First-principles data

Cl6Pb4S (Cm, No. 8) by r²SCAN+rVV10 → magnetic moment 0.0 μB/atom